{"formula": "Ca3GdBi3", "sg": "P2_13", "xc": "r2SCAN", "magnetic moment per atom [μB/atom]": 0.0}
{"formula": "LiGeBO4", "sg": "I2_12_12_1", "xc": "r2SCAN", "magnetic moment per atom [μB/atom]": 0.0}
{"formula": "Pb3EuS4", "sg": "Cmmm", "xc": "r2SCAN+rVV10", "remark": "the magnetic order is undecided", "magnetic moment per atom [μB/atom]": 0.9}
{"formula": "Co2TaSn", "sg": "I4/mmm", "xc": "PBE", "magnetic moment per atom [μB/atom]": 0.4}
{"formula": "K2PtBi2", "sg": "P2_1/c", "xc": "r2SCAN+rVV10", "magnetic moment per atom [μB/atom]": 0.0}
{"formula": "HAsO3", "sg": "Cm", "xc": "r2SCAN", "magnetic moment per atom [μB/atom]": 0.0}
{"formula": "PdCl2", "sg": "Pnnm", "xc": "PBE", "magnetic moment per atom [μB/atom]": 0.0}
{"formula": "Co2Ge3S3", "sg": "R-3", "xc": "r2SCAN", "magnetic moment per atom [μB/atom]": 0.0}
{"formula": "ScTi8Cl18", "sg": "P1", "xc": "r2SCAN+U+rVV10", "magnetic moment per atom [μB/atom]": 0.0}
{"formula": "Mn2Fe2Se5", "sg": "P-4", "xc": "r2SCAN", "magnetic moment per atom [μB/atom]": 0.0}
{"formula": "NaAu3HfSe4", "sg": "P-43m", "xc": "r2SCAN+rVV10", "magnetic moment per atom [μB/atom]": 0.0}
{"formula": "KBaNb2Se6", "sg": "Cm", "xc": "r2SCAN+rVV10", "magnetic moment per atom [μB/atom]": 0.0}
{"formula": "KTiS2", "sg": "P63/mmc", "xc": "r2SCAN", "remark": "the magnetic order is undecided", "magnetic moment per atom [μB/atom]": 0.0}
{"formula": "Hg2Se", "sg": "C2/c", "xc": "optB86b-vdW", "magnetic moment per atom [μB/atom]": 0.0}
{"formula": "V5Ge3C", "sg": "P6_3/mcm", "xc": "r2SCAN", "magnetic moment per atom [μB/atom]": 0.0}
{"formula": "TlScAlF7", "sg": "P-1", "xc": "r2SCAN+rVV10", "magnetic moment per atom [μB/atom]": 0.0}
{"formula": "RbLaS2", "sg": "R-3m", "xc": "HSE06", "magnetic moment per atom [μB/atom]": 0.0}
{"formula": "ScCrB4", "sg": "Cmmm", "xc": "PBE", "magnetic moment per atom [μB/atom]": 0.0}
{"formula": "NOCl", "sg": "Pnma", "xc": "HSE06+D3", "magnetic moment per atom [μB/atom]": 0.0}
{"formula": "NiCN2", "sg": "P6_3/mmc", "xc": "r2SCAN+rVV10", "magnetic moment per atom [μB/atom]": 0.0}
{"formula": "Na2C2O4(CO3)", "sg": "P2_1/m", "xc": "r2SCAN", "magnetic moment per atom [μB/atom]": 0.0}
{"formula": "TiGaAlGe", "sg": "I-4m2", "xc": "r2SCAN", "magnetic moment per atom [μB/atom]": 0.0}
{"formula": "Hf2IrGe", "sg": "Pmc2_1", "xc": "r2SCAN", "magnetic moment per atom [μB/atom]": 0.0}
{"formula": "beta-TiCl3", "xc": "r2SCAN+U+rVV10", "magnetic moment per atom [μB/atom]": 0.0}
{"formula": "Y2Te3", "sg": "P2_1/m", "xc": "r2SCAN+rVV10", "magnetic moment per atom [μB/atom]": 0.0}
{"formula": "Li2CuCr2O8", "sg": "P-1", "xc": "r2SCAN", "magnetic moment per atom [μB/atom]": 0.0}
{"formula": "(H3O)SiH3F2", "sg": "P1", "xc": "r2SCAN+D4", "magnetic moment per atom [μB/atom]": 0.0}
{"formula": "K2NaTaSe6", "sg": "P-42m", "xc": "r2SCAN", "magnetic moment per atom [μB/atom]": 0.0}
{"formula": "BaBeO2", "sg": "Cmce", "xc": "r2SCAN", "magnetic moment per atom [μB/atom]": 0.0}
{"formula": "CaNiAl3Si", "sg": "Cmcm", "xc": "PBE", "magnetic moment per atom [μB/atom]": 0.0}
{"formula": "Ti3P", "sg": "I-4", "xc": "r2SCAN", "magnetic moment per atom [μB/atom]": 0.0}
{"formula": "Fe3O4", "sg": "C2/m", "xc": "r2SCAN+U", "magnetic moment per atom [μB/atom]": 0.9, "measured": "Fe3O4 (Fd-3m): saturation moment per atom = 0.586 μB (approximate)"}